Simulation summary

Within N12, tetragonal Ca$_{2}$Cu$_{3}$NiAs$_{4}$ [P$\bar{4}$m2] is found to have a density of states within about 0.4 eV of the Fermi energy of 0.385 states/eV per atom.
Within r2SCAN+D4+SOC, a neutral P vacancy defect in trigonal La$_{3}$P$_{2}$S [P$\bar{3}$m1] (cell size N$_{atoms}$ = 54) is found to have a density of states within about 0.4 eV of the Fermi energy of 0.373 states/eV per atom.
Within DFT (r2SCAN), a neutral Co vacancy defect (8-fold site) in rhombohedral MnCo$_{4}$Ga$_{3}$ [R$\bar{3}$m] (cell size N$_{atoms}$ = 32) is found to have a density of states within about 0.4 eV of the Fermi energy of 0.656 states/eV per atom, a spin polarisation in the vicinity of the Fermi level of -9.23 % and a largest on-site spin moment of 3.524 μ_B.
Within hybrid DFT (HSE06), Zr replacing Hf in trigonal Hf$_{3}$AuCu$_{2}$Zn$_{3}$ [P31m] (substitution level 1/9) is found to have a density of states within about 0.4 eV of the Fermi energy of 0.472 states/eV per atom.
Within DFT-PBEsol, Ga replacing Si (site 3 of 5) in orthorhombic VCoNi$_{3}$Si$_{7}$ [Amm2] (substitution level 1/14) is found to have a density of states within about 0.4 eV of the Fermi energy of 0.322 states/eV per atom.
Within optB86b-vdW, monoclinic Ru$_{3}$RhAl$_{8}$ [C2/m] is found to have a density of states within about 0.4 eV of the Fermi energy of 0.337 states/eV per atom.
Within hybrid DFT (HSE06), Si substituting for Sb (4-fold site) in Sr2Ag4BiSb3 [C222] (1 in 9) is found to have a density of states within about 0.4 eV of the Fermi energy of 0.225 states/eV per atom.
Within DFT-PBEsol, a neutral C vacancy defect (site 3 of 3) in monoclinic Ti$_{5}$Nb$_{3}$C$_{4}$ [Cm] (cell size N$_{atoms}$ = 24) is found to have a density of states within about 0.4 eV of the Fermi energy of 0.719 states/eV per atom.